We ran DFT-r2SCAN on Ti3As2 (#62) and found that its ΔEf is -1.0 eV per atom.
When La2Pd9Bi (#123) is calculated with DFT-r2SCAN, the Bi 6s electron count per atom (filled states) is 1.7, the Bi 6s-band center vs. EF (occupied states) is -11.42 eV, the Bi 6p electron count per atom (filled states) is 2.9 and the Bi 6p-band center vs. EF (occupied states) is -4.65 eV.
When La3Mg2Sn (Cmmm) is calculated with DFT-r2SCAN, the ΔEf is -0.4 eV per atom.
When Rh2GaAs (#14) is calculated with DFT-r2SCAN, the Ga-site Vzz is -4.63 ×10²¹ V/m², the ηQ(Ga) is 0.62, the Ga quadrupolar coupling magnitude is 19.1 MHz, the highest zero-field quadrupole resonance frequency of the Ga nuclei is 10.2 MHz, the As-site Vzz is -8.07 ×10²¹ V/m² and the ηQ(As) is 0.67.
We ran r2SCAN+rVV10 on Hf3TiSe8 (#166) and found that its elastic constant C11 is 122 GPa, its elastic constant C12 is 25.6 GPa, its elastic constant C13 is 9.2 GPa, its elastic constant C33 is 34.9 GPa, its elastic constant C44 is 4.6 GPa and its elastic constant C14 is 1.0 GPa.
When NaBS4O14 (P21/c) is calculated with DFT-r2SCAN, the calculated minimum direct energy gap is 6.61 eV.
We ran r2SCAN+U on Ba3CuPtO6 (#15) and found that its O 2p electron count per atom (filled states) is 5.2 and its VBM-referenced center of mass of the occupied O 2p partial DOS is -2.68 eV.
We ran DFT-r2SCAN on Sc2CoNiGa4 (#38) and found that its imaginary part of the interband dielectric function at 3 eV is 12 and its imaginary part of the interband dielectric function at 5 eV is 11.
When Y6Rh5Zn (Immm) is calculated with DFT-r2SCAN, the resistivity–mean free path product along the worst axis is 15.1 ×10⁻¹⁶ Ω m².
When Na3Cr3TiSe8 (#166) is calculated with r2SCAN shifted to the HSE06 gap, the long-wavelength limit of the optical refractive index n∞ is 3.03, the high-frequency dielectric constant is 9.20, the real refractive index (589 nm) is 3.19, the long-wavelength birefringence is 0.660, the Δn at 589 nm is 0.264 and the threshold energy for direct absorption of 1 per micrometer is 1.20 eV.
We ran r2SCAN+rVV10 on SrLaGaS4 (#11) (remark: elastically unstable) and found that its elastic constant C46 is -5.9 GPa.
When Sc5Co4Ru (#123) is calculated with DFT-r2SCAN, the elastic constant C11 is 217 GPa, the elastic constant C12 is 50.7 GPa, the elastic constant C13 is 52.3 GPa, the elastic constant C33 is 215 GPa, the elastic constant C44 is 52.9 GPa and the elastic constant C66 is 66.6 GPa.
When Fe3Al2Si4 (Cmcm) is calculated with DFT-r2SCAN, the Fe 3d projected DOS at the Fermi level (states/eV per Fe atom) is 0.34, the Al 3p projected DOS at the Fermi level (states/eV per Al atom) is 0.049 and the Si 3p projected DOS at the Fermi level (states/eV per Si atom) is 0.061.
When NaNpSe2 (#166) is calculated with r2SCAN+rVV10 shifted to the HSE06 gap, the calculated blueshift of the absorption onset from the bandgap is 0.35 eV, the threshold energy for direct absorption of 10 per micrometer is 1.76 eV and the limiting efficiency of a 0.5-micrometre-thick solar cell based on the direct absorption spectrum is 22.4 %.
When Li3In2(PO4)3 (P21/c) is calculated with DFT-r2SCAN, the P–O nearest-neighbor distance is 1.51 Å, the Li–O nearest-neighbor distance is 1.93 Å and the In–O nearest-neighbor distance is 2.05 Å.
We ran DFT-r2SCAN on Y3Ni2Ge2 (Immm) and found that its Re εr at 633 nm wavelength is -3.2 and its imaginary part of the relative permittivity at 633 nm is 14.